Simulation summary

| crystal | space group | method | E_form [eV per atom] |
|---|---|---|---|
| trigonal MgZnO2 | P3m1 | HSE | -2.13 |